A Ga atom (with a share of the trapped electrons; neighbours O at 1.87 and 2.03 Å; nearest metal Zn at 2.53 Å; 3.81 Å from the defect) at interstitial H (charge -1; as a hydroxyl; nearest metals Ga at 2.2 Å, Zn at 2.4 Å, In at 2.7 Å, Ga at 2.8 Å and Zn at 2.9 Å) in amorphous InGaZnO4 of low density (5.53 g/cm³) was studied in r²SCAN (remark: such values missed their lab check; a learned potential made the glass; metals trap two of the electrons, and in HSE06 such forms are almost never as stable as charge +1; includes a lasting rearrangement of the glass; the sign means little, as η is near 1), where its ⁷¹Ga C_Q equals 44.3 MHz and its asymmetry parameter η of the electric field gradient tensor equals 0.97.
A Ga atom (bonded to 4 O; 3.38 Å from the defect) at an O vacancy holding two H (charge 0; as two H on metals; the missing O was bonded to 3 In; nearest metals In at 1.7 Å, In at 2.3 Å, In at 2.3 Å, In at 3.1 Å and In at 3.6 Å) in a-In–Ga–Zn–O with cation ratio In:Ga:Zn = 10:1:1 was studied in LAK on r2SCAN geometries (remark: such values missed their lab check; a learned potential made the glass), where its ⁷¹Ga C_Q equals -10.1 MHz.